BN (boron nitride) (F-43m), substitutional Zn on the B site, charge +1, spin 1, about C3v symmetry, nucleus: B with 4 N at 1.52 to 1.57 Å, 1.52 Å from the atom with the most spin, mean of 3 alike by HSE06 => C<sub>Q</sub>(¹¹B) -0.24 MHz, EFG asymmetry parameter η 0.20, N↑ − N↓ in the atom's Voronoi cell -0.006 electrons, local s-channel spin population (PAW-sphere projection) -0.003 electrons, p contribution to the site's PAW-sphere spin magnetisation -0.007 electrons
zinc-blende GaP (F-43m), Ca on Ga's site, in the growth that favours it most, with chemical potentials relative to the elements of -2.22 eV for Ca and -0.7 eV for Ga by r2SCAN with HSE06 band edges (remark: not checked against measurements) => ΔE<sub>f</sub>(q = 0) with the Fermi energy at the VBM 2.81 eV, ΔE<sub>f</sub>(q = -1) with the Fermi energy at the VBM 3.29 eV, formation energy for E<sub>F</sub> in the middle of the band gap 2.16 eV
4H-SiC (P63mc), P on Si's site next to interstitial O, 4H polytype, charge -1, Cs symmetry, local vibrational mode: the 3rd highest of 5, in a phonon gap by HSE06 at r2SCAN's lattice (remark: its lab check passed, but had no case like this) => ω<sub>harm</sub> 674 cm^-1
CH<sub>3</sub>CH(CH<sub>3</sub>)NH<sub>2</sub>* → CH<sub>3</sub>CH(CH<sub>3</sub>)NH* + H* on Co/Si-terminated CoSi<sub>2</sub>(110) by rev-vdW-DF2 (remark: not checked against measurements) => energy change of the surface reaction, each species adsorbed on its own -0.41 eV
solid Fe(C7H6N)(C5H5) (C7H6N has SMILES N#CC[c-]1cccc1), molecular crystal, space group P21/c, 4 formula units per primitive cell by rev-vdW-DF2 (remark: this method missed its lab check on differences between like compounds) => change in zero-point vibrational energy (ZPVE) upon sublimation -3.5 kJ mol⁻¹
product complex of the vapor-phase ligand redistribution PtH(CH<sub>3</sub>)(CO)<sub>2</sub> + BH<sub>3</sub> → PtH<sub>2</sub>(CO)<sub>2</sub> + BH<sub>2</sub>CH<sub>3</sub>, multiplicity = 1 by PBE0-D3(BJ)//ωB97X-D3(BJ) (remark: not checked against measurements) => relative enthalpy at 298 K (vs. separated reactants) -121.7 kJ mol⁻¹
Ruddlesden-Popper phase Sr<sub>4</sub>Ti<sub>3</sub>O<sub>10</sub> with 2 K-for-Sr and 2 Ta-for-Ti substitutions per 2 formula units, lowest-energy configuration found, zero stress, space group C2 by r2SCAN+rVV10 (remark: not checked against measurements; the Ruddlesden-Popper cell can't hold tilts that may lower it) => average K bond length 2.752 Å, shortest K bond length 2.551 Å, K-site ECoN 8.7, maximum potassium offset with respect to its site in the ideal structure 0.13 Å, average Sr bond length 2.719 Å, shortest Sr bond length 2.543 Å
amorphous In-Ga oxide (In:Ga = 1:2), O atom (neighbours Ga at 1.95 Å (which has 5 O), Ga at 1.99 Å (6 O), In at 2.13 Å (6 O), Ga at 2.34 Å (5 O); 2.4 Å from the defect) at interstitial H (charge -1; as H on metal; nearest metals Ga at 1.7 Å, Ga at 1.9 Å, In at 3.3 Å, Ga at 3.4 Å and Ga at 3.4 Å) by HSE06 on r2SCAN geometries (remark: such values missed their lab check; a learned potential made the glass; usually not the lowest form at this charge) => oxygen-17 quadrupolar coupling C_Q 1.74 MHz, EFG asymmetry parameter η 0.60
GaSb(110) (clean surface), etch step *GaCl + HCl(g) → *GaCl-Cl + H (on 1 Sb) (HCl splitting its H-Cl bond; once the site has reacted with 1 HCl), lateral cell size: 1.58 nm² by HSE06-D3(BJ)//r2SCAN+rVV10 (remark: not checked against measurements; a higher saddle may lie on the way; the saddle covers only a later part of the step) => energy barrier from the adsorbed reactants to the transition state 0.38 eV, ΔE‡ measured from the separated reactants -0.29 eV
Rh substituting for one Ti atom at a depth of 3.1 Å in Si/Ti-terminated TiSi(210), axes b < c < a by BEEF-vdW on rescaled rev-vdW-DF2 geometries (remark: the same calculation in rev-vdW-DF2 missed its lab check on pure metals) => energy to replace one titanium atom with rhodium using the elemental solids as reservoirs 1.07 eV, segregation energy E<sub>seg</sub> with respect to the same type of site at a depth of 5.1 Å (negative if this site is favoured) -0.07 eV
non-crystalline In-Zn oxide of metal composition In:Zn = 1:2, O atom (neighbours Zn at 1.91 Å (which has 4 O), Zn at 2.00 Å (4 O), In at 2.15 Å (5 O), In at 2.27 Å (4 O); 2.49 Å from the defect) at an O vacancy with one H 3.9 Å away (charge 0; as H on metal; the missing O was bonded to 1 In and 3 Zn; the metals nearest to the vacant site are In at 1.9 Å, Zn at 1.9 Å, In at 2.4 Å, In at 2.6 Å and Zn at 3.2 Å) by LAK on r2SCAN geometries (remark: a learned potential made the glass; it may ionize in a larger cell; this form is never the stable one in HSE06) => l = 0 component of the spin population in the atom's PAW augmentation sphere 0.007 electrons, p spin population ρ<sub>p</sub> inside the atom's PAW sphere 0.070 electrons
Ta (Im-3m), Ar trapped at a vacancy, p(Ar) = 1 bar, vacancies in thermal equilibrium, compound formation neglected by RPBE on rescaled r2SCAN geometries (remark: not checked against measurements) => log₁₀ solubility of Ar (Ar/host atomic ratio) at 100 °C -107.3, log₁₀ solubility of Ar (Ar/host atomic ratio) at 400 °C -61.9, log₁₀ solubility of Ar (Ar/host atomic ratio) at 800 °C -40.9
alpha-Al<sub>2</sub>O<sub>3</sub>, beryllium incorporated on the aluminum sublattice (BeAl), charge +1, spin 1, about C1 symmetry, nucleus: O with 4 Al at 1.88 to 2.02 Å, 2.45 Å from the atom with the most spin by HSE06 => ¹⁷O principal hyperfine coupling constant (smallest in magnitude) 1.19 MHz, oxygen-17 hyperfine interaction tensor eigenvalue with the middle absolute value 1.37 MHz, ¹⁷O principal hyperfine coupling constant (largest in magnitude) -37.2 MHz, core-polarization contribution to the ¹⁷O isotropic hyperfine coupling constant 10.7 MHz
Ta(NH3)Cp2 adsorbed on N-terminated ε-TaN(10-11) by rev-vdW-DF2 => length of the Ta–N bond in the adsorbed state 2.37 Å
single Cl adatom on one-layer MoSe<sub>2</sub> by transition-state theory on r2SCAN+rVV10 (remark: this method missed its lab check on barriers) => surface-diffusion hop rate per path, lowest-barrier direction, 25 °C 2.6e+08 s⁻¹, surface-diffusion hop rate per path, lowest-barrier direction, 100 °C 1.3e+09 s⁻¹, surface-diffusion hop rate per path, lowest-barrier direction, 250 °C 8.2e+09 s⁻¹, surface-diffusion hop rate per path, lowest-barrier direction, 400 °C 2.3e+10 s⁻¹
WS<sub>2</sub>, recoiling W atom, 2H, bonded to 6 S, 150 atoms at 0 K, r2SCAN+rVV10 lattice, kick [-1 0.52 0.48 0.11], 36° off bond, 0.9 Å impact parameter with the W atom 3.0 Å ahead, one run after a 35.7 eV kick by HSE06 on r2SCAN geometries (remark: not checked against measurements) => maximum potential energy along the trajectory relative to the perfect crystal 28.18 eV
Ga vacancy near the Al<sub>2</sub>SiO<sub>5</sub>/GaN(0001) interface, 4.1 Å into the GaN from interface 2 (N-face (000-1) GaN against Al<sub>2</sub>SiO<sub>5</sub>), site bonded to 4 N by TASK (remark: one site in one model; a nearby site is lower; a lower state of another sort isn't counted; the same calculation in HSE06 missed its lab check) => energy of the -2/-3 transition level relative to the valence-band edge of GaN 1.79 eV
amorphous In-Ga-Zn oxide (In:Ga:Zn = 1:4:1), Zn atom (bonded to 5 O; to 4 O without the defect; 2.94 Å from the defect) at interstitial H (charge +1; as a hydroxyl; nearest metals Zn at 2.4 Å, In at 2.7 Å, In at 2.8 Å, Zn at 2.9 Å and Ga at 3.2 Å) by r²SCAN (remark: not checked against measurements; a learned potential made the glass; without the cell's charged background, about 0.2 eV higher per unit of positive charge; with the core hole its sign may differ) => initial-state ΔBE(Zn 1s) vs. the Zn mean in the defect-free film 0.44 eV, initial-state contribution to the Zn 1s binding energy shift, referenced to the same atom with no defect present 0.20 eV
gaseous NiHCl2I by PBE0-D3(BJ)//ωB97X-D3(BJ) (remark: spin-contaminated; a species has a lower, rearranged form) => singlet–triplet splitting E(T) − E(S) 1.1 kJ mol⁻¹
bare Ni(111) surface, surface Ni atom (bonded to H and 9 Ni, and to Si of the adsorbate; 0.1 Å above the adsorbate-free surface's top heavy atom; one of 3 alike) beside the adsorbed product of the step SiH4 → SiH3* + H*, surface coverage 1.20 nm⁻² by RPBE ΔSCF on r2SCAN+rVV10 geometries (remark: its lab check passed, but had no case like this; the product may have lower forms; about the mean of a spin-split line) => Ni 2p3/2 CLS relative to the substrate component 0.44 eV
amorphous In-Ga-Zn-O (In:Ga:Zn = 2:3:1), O atom (bonded to 1 Ga and 3 Zn; 3.01 Å from the defect) at interstitial H (charge -1; as H on metal; nearest metals In at 1.7 Å, Zn at 2.7 Å, Zn at 2.9 Å, Ga at 3.3 Å and Ga at 3.8 Å) by r²SCAN (remark: such values missed their lab check; a learned potential made the glass; usually not the lowest form at this charge; includes a lasting rearrangement of the glass) => oxygen-17 quadrupolar coupling C_Q 3.13 MHz, EFG asymmetry parameter η 0.49
Si- and Ce-codoped o-ZrO<sub>2</sub> (Pca2₁), Si at 3.12% and Ce at 3.12% of the cation sublattice, σ = 0, one Zr<sub>30</sub>SiCeO<sub>64</sub> SQS supercell, coherent polarization reversal with polar/spacer layer exchange by LDA (remark: not checked against measurements) => ferroelectric switching barrier 17.8 meV per formula unit, energy difference between the reversed and initial states at fixed dopant positions 2.3 meV per formula unit, c-axis spontaneous polarization, half the polarization change on switching 49.8 μC/cm2
a single Cr adatom at a close-packed step of W(110) by r2SCAN+rVV10 (remark: this method missed its lab check on barriers; functionals disagree on its spin; the slab's magnetism may be an artefact) => upper-terrace diffusion barrier (hopping) 0.408 eV, activation energy for adatom hopping along the foot of the step 0.369 eV, step-descent barrier by hopping, from the upper step edge 0.813 eV, Ehrlich–Schwoebel barrier for hopping (step-descent saddle energy minus terrace saddle energy) 0.599 eV
Si0.5Ge0.5(100)-(2×1), with one F on each dimer atom, etch step (*Ge)(*GeF)(*Si)SiF + H(g) → (*GeF)(*Si)SiHF + *Ge• (H• breaking the Si-Ge back bond, from the Si side), at a site with one Si that starts bonded to F at 1.59, Si at 2.35, Ge at 2.39 and Ge at 2.47 Å, whose 2.39 Å bond breaks, 1.22 nm² cell by HSE06-D3(BJ)//r2SCAN+rVV10 (remark: its k-points omit Γ, so the gap may be too wide; one random arrangement of the alloy) => calculated E<sub>g</sub> of the thin slab before reaction, surface states included 1.82 eV, slab valence band maximum (VBM) including surface states, relative to vacuum, before reaction -7.36 eV, slab conduction band minimum (CBM) including surface states, relative to vacuum, before reaction -5.54 eV, calculated bandgap of the thin slab with surface states in the adsorbed-product configuration 0.74 eV